Within r2SCAN, Pd1 Pt1 Sr6 (R-3) is found to have a mean atomic volume of 43.1 Å³ per atom.
Within r2SCAN+rVV10, Zn4TeCl6 (R3) is found to have a mean atomic volume of 26.5 Å³ per atom.
Within PBEsol, SrAgBi2O6 (Cmmm) is found to have a mass per unit volume of 7.56 g/cm^3 and a N(EF) of 0.29 per eV per atom.
Within r2SCAN+rVV10, Ba2 Li1 Sb1 Te1 (P-6m2) (remark: without LO-TO splitting) is found to have a maximum zone-center phonon frequency (no LO-TO splitting) of 335 1/cm.
Cu4 K1 Rb1 Si2 (P-6m2) was studied in r2SCAN, where its mean atomic volume equals 22.3 Å³ per atom.
Ca3 Zn2 (P4/mbm) was studied in r2SCAN, where its mean atomic volume equals 28.6 Å³ per atom.
Within r2SCAN, Al1 Cu3 Li2 (P-62m) is found to have an enthalpy of formation of -0.05 eV atom⁻¹.
Within r2SCAN, Cl3 Cs1 Cu2 (Cmcm) is found to have a mass per unit volume of 3.83 g/cm^3 and a cohesive energy of 3.23 eV atom⁻¹.
Within r2SCAN+rVV10, Al1 Ga1 Sb2 (R3m) is found to have a net magnetic moment μ of 0.00 μ_B/atom.
K3Li2Th3P4 (P-3m1) was studied in r2SCAN+rVV10, where its net magnetic moment μ equals 0.00 μ_B/atom.
K6 Mg1 O4 (P6_3mc) was studied in r2SCAN's bands fitted to HSE06's (with spin-orbit coupling), where its HSE06+SOC band gap of the bands used equals 3.15 eV.
Within r2SCAN+rVV10 with independent particles and HSE06's gap, where absorption reaches 1 per μm, Ag1 As2 Ga3 Se2 (P-4m2) is found to have an absorption onset (α = 1 μm⁻¹) of 1.04 eV.